Calculated properties

Compound, Symmetry, System, Functional, Result
SrNiPdGaSi, Pma2, -, HLE17, density of states within about 0.4 eV of the Fermi energy 0.567 states/eV per atom
CaPt₄In₂Sn, R3̄m, at the lattice parameters of CaAu₄In₂Sn, PET-OMat-S (machine-learned potential), C11 16.91 GPa; C12 -12.00 GPa; C13 19.90 GPa; C33 -18.52 GPa; C44 -7.71 GPa